Simulation summary

Formula & Symmetry & System & Method & Remark & Result \\
\hline
hexagonal TaSi2 (tantalum disilicide) & P6_222, No. 180 & Pt at the Ta position (Pt_Ta), chemical potentials bounded by the elemental phases or spontaneous vacancy formation, competing compounds not considered & r²SCAN & not checked against measurements & solution energy (Ta-rich, Pt from bulk Pt) 2.07 eV; solution energy (Si-rich, Pt from bulk Pt) 0.69 eV \\
V_O + 1H defect complex in low-density a-InGaZnO4, ρ = 5.53 g cm⁻³ & - & charge state +1, H bonded to Ga (1.55 Å), closest O 2.68 Å away from H & r²SCAN & a learned potential made the glass; this method's wavenumbers just missed their lab check & highest harmonic wavenumber of H 1910 cm-1; Bader charge of H -0.42 e \\
alpha-cristobalite SiO2 (101) surface, single silanol coverage 4.9 /nm² & - & reaction O-H* + HfCp2Cl2 → O-Hf(C5H5)2Cl* + HCl (first ligand exchange), 1.63 nm² supercell & r2SCAN+rVV10 & - & zero-point correction to the activation barrier (from the adsorbed state) -0.01 eV; zero-point correction to the transition-state energy (relative to the separated reactants) -0.01 eV; zero-point correction to the adsorption energy before reaction 0.00 eV; zero-point correction to the reaction energy (from the separated reactants to the separated products) -0.14 eV \\
bare Cu(111) slab & - & surface Cu atom (bonded to 9 Cu, and to In of the adsorbate; level with the adsorbate-free surface's top heavy atom; one of 3 alike) beside reacted InCl3 (split into ClIn (on Cu) and 2 × Cl (on Cu)), surface concentration Γ = 1.14 nm⁻² & r2SCAN on r2SCAN+rVV10 geometries & other products may be lower & Bader charge of Cu (ground state) -0.10 e; Bader charge of Cu (with the core hole, counting its charge) 0.40 e; range of the initial-state Cu 2p3/2 shifts over the like atoms (highest less lowest) 0.11 eV \\
gas-phase dissociative ionization e⁻ + CoMe(CO) → CoMe⁺ + CO + 2 e⁻ & - & - & B2GP-PLYP-D3(BJ)//ωB97X-D3(BJ) & not checked against measurements & thermochemical threshold energy at 0 K 9.42 eV \\
Nb & Im-3m & Li on Nb's site & r²SCAN & - & relaxation volume (216-site supercell) -3.0 Å³; distance from the defect atom to the nearest Nb atom 2.86 Å; Bader charge of the Li defect atom 0.82 e \\
W at the Σ5 (210)[001] symmetric tilt grain boundary in fcc Ir & - & substituting for Ir, 3.03 solute atoms per nm² & r²SCAN & - & shortest W-Ir distance 2.59 Å; Bader charge of the W solute 1.35 e; expansion normal to the boundary, relative to the clean one 0.02 Å \\
reaction between adsorbed Al(CH3CH(CH2)CH3)3Cl and adsorbed Ta(CH3)3Cl that yields adsorbed Al(CH3CH(CH2)CH3)2Cl and adsorbed Ta(CH3CH(CH2)CH3)(CH3)3Cl on the Al-terminated (110) surface of Al3Ta & - & - & harmonic transition-state theory on r2SCAN+rVV10//rev-vdW-DF2 & the same calculation in rev-vdW-DF2 missed its lab check on barriers & log10 of the forward rate constant in s⁻¹ (200 °C, per site at unit coverages) -16.0; log10 of the forward rate constant in s⁻¹ (300 °C, per site at unit coverages) -11.2; log10 of the forward rate constant in s⁻¹ (400 °C, per site at unit coverages) -7.8 \\
ring opening of adsorbed cyclo[CCCH2CH2CCCHCH] to CCH2CH2CCCHCHC* on Ru(0001) & - & - & RPBE//rev-vdW-DF2 & - & activation barrier from the adsorbed reactant 0.56 eV \\
ferroelectric t-PbTiO3(001) (P4mm) between (001)-oriented platinum plates with no voltage across them & - & 17 cation planes thick, ending in TiO2, fcc Pt strained to fit the film, abrupt single-domain model & LDA on r2SCAN+rVV10 geometries & the same calculation in r2SCAN+rVV10 missed its lab check; a band edge may be pinned at the Fermi level; includes any change in the interface's bonding & change in the electron barrier on polarization switching (pointing away from the electrode minus toward it) 0.48 eV \\
N on O's site in amorphous Ga-Zn oxide (Ga:Zn = 1:1) & - & at an O site originally bonded to Ga at 1.80 Å, Ga at 1.83 Å, Zn at 1.95 Å & HISS & a learned potential made the glass; not checked against measurements, and a related check on crystals missed; one site in one model & transition level below conduction band (+1/-1) 1.51 eV; transition level above valence band (+1/-1) 2.40 eV \\
monoclinic hafnium dioxide & P2_1/c, No. 14 & Rh at the Hf position (Rh_Hf), overall spin moment 0 μB when the defect charge is -1, 1 μB when it is -2 & DD-r2SCAN & the host also self-traps holes; such values missed their lab check & emission width at 0 K (hole capture at charge -2) 0.58 eV \\